- monoclinic HfO2 (space group P21/c), interstitial Fe, charge +2, spin 2, about Ci symmetry, nucleus: O with 4 Hf at 2.17 to 2.28 Å, 2.57 Å from the atom with the most spin, mean of 2 alike: DD-PBE0 on HSE06 geometries isotropic ¹⁷O hyperfine coupling a -4.05 MHz, axial ¹⁷O hyperfine coupling b (A∥ = a + 2b) -1.47 MHz, net spin on the atom (in its Voronoi cell) 0.024 electrons
- α-quartz SiO2 (space group P3221), Zr on Si's site next to a vacancy of O, charge -1, spin 1/2, about C1 symmetry, nucleus: O with 2 Si at 1.60 to 1.68 Å, 3.91 Å from the atom with the most spin: DD-PBE0 on HSE06 geometries isotropic ¹⁷O hyperfine coupling a -4.31 MHz, axial ¹⁷O hyperfine coupling b (A∥ = a + 2b) -1.76 MHz, quadrupole coupling eQVzz/h of ¹⁷O -4.98 MHz, net spin on the atom (in its Voronoi cell) 0.013 electrons
- α-Al2O3 (space group R-3c), vacancy of O next to a vacancy of O, charge +1, spin 1/2, about Ci symmetry, nucleus: O with 4 Al at 1.87 to 1.96 Å, 3.22 Å from the atom with the most spin, mean of 2 alike: r2SCAN on HSE06 geometries (remark: in a test radical the isotropic part was over 25% off the all-electron value) isotropic ¹⁷O hyperfine coupling a -16.8 MHz, axial ¹⁷O hyperfine coupling b (A∥ = a + 2b) -3.21 MHz